DD-RSH-CAM with spin-orbit coupling predicts that rock-salt KBr in Fm-3m has a calculated band gap of 7.72 eV. When it is measured, the band gap is 7.5 eV (rock-salt, approximate).

DFT (r2SCAN) gives Zr₅Al₃C in P6₃/mcm a density of 5.41 g/cm³, an energy above competing phases of 61 meV/atom, a cohesive energy of 5.77 eV/atom and a states at Fermi level of 0.68 per eV per atom.

DFT (r2SCAN) predicts that Y₃PtAl₃Ge₂ in P-62m has a magnetic moment of 0.00 μB/atom.

DFT (r2SCAN) gives Cu₃GaS₄ in I-42m a density of 4.50 g/cm³, an energy above competing phases of 0 meV/atom, a cohesive energy of 3.80 eV/atom and a states at Fermi level of 0.73 per eV per atom.

DFT (r2SCAN) gives YTa₃O₉ in P2₁/m a bulk modulus of 215 GPa.

DFT (r2SCAN) predicts that Sr₂ZnGe₂O₇ in P-42₁m has a bulk modulus of 87 GPa.

DFT (r2SCAN) gives SrNi₂Si₂N in I4/mmm a shear modulus of 62 GPa and a Young's modulus of 161 GPa.

DFT (r2SCAN) gives the (103) surface of Ti₄MoRe₅ in P4/mmm a surface energy of 3.26 J/m2.